δ-AuSn, Ta atom occupying a Sn lattice site (Ta_Sn), 1/16 substitution by DFT-PBEsol (remark: doubtful) => substitution energy 2.6 eV
IrCo4Pt in P-3m1 by DFT (r2SCAN) => formation energy 0.0 eV per atom
lanthanum monosilicate in P21/c, No. 14, Bi atom occupying a Si lattice site (Bi_Si), 1/4 substitution by hybrid DFT (HSE06) => lattice constant a 9.413 Å, lattice constant b 7.802 Å, lattice constant c 6.992 Å, mean distance from the doped site to its 4 nearest neighbours 2.069 Å, change in volume per atom 3.807 %
Sr2AuCu (100) surface in P21/m, No. 11, d_slab = 11.5 Å by DFT (LDA) => work function 3.1 eV
Mg2MnGaN4 in Pmn21, No. 31 by MS1 => hole mass (harmonic mean over directions) 1.459 m_e, largest spin moment on one atom 1.705 μB
Na2Tl3Br5 (100) surface in C2/m, No. 12, d_slab = 12.7 Å by DFT (r2SCAN) => ionization potential 6.0 eV
silver monochloride in R3m, No. 160, S atom occupying a Cl lattice site (S_Cl) (site 2 of 4), 1/16 substitution by DFT (r2SCAN) => lattice constant a 4.103 Å, lattice constant c 42.35 Å, mean distance from the doped site to its 4 nearest neighbours 2.394 Å, change in volume per atom -4.159 %
SrMg2In6 in Immm by r2SCAN+SOC (remark: doubtful: it includes the strain energy of another functional's geometry) => formation energy -0.2 eV per atom
CuGe2P3 (010) surface in Cc, No. 9, d_slab = 17.0 Å by DFT (r2SCAN) => mean distance to the nearest neighbour 2.258 Å, distance between the film's outermost nuclei 15.41 Å, shortest distance between two atoms 2.201 Å
Ba6NiCu in P-31c, Au substituting for Ni, 1 in 4 by hybrid DFT (HSE06) => density of states within about 0.4 eV of the Fermi level 0.824 states/eV per atom
Ba5Bi3O in Fmmm, neutral Ba vacancy (12-fold site), 36-atom cell, from the pure elements by DFT (r2SCAN) => formation energy 2.8 eV
Hf4C2SO in C2/m, No. 12 by vdW-DF2 => density of states within about 0.4 eV of the Fermi level 0.264 states/eV per atom
SrFeRhP2 in I-4m2, No. 119 by hybrid DFT (HSE06) => bulk modulus 98 GPa
SrMg2Zn9 in C2/m, neutral Zn vacancy (site 1 of 3), 36-atom cell by r2SCAN+rVV10 => density of states within about 0.4 eV of the Fermi level 0.250 states/eV per atom
tetragonal germanium disulphide in I-42d, No. 122 by r2SCANh => theoretical band gap 3.6 eV [observed: GeS2 (phase not stated): band gap = 3.4 eV]
SrMg4Zn in Pmma, No. 51, neutral Sr-on-Mg antisite (Sr_Mg) (next to 8 Mg, 2 Sr and 2 Zn), 24-atom supercell by HSEsol => density of states within about 0.4 eV of the Fermi level 0.423 states/eV per atom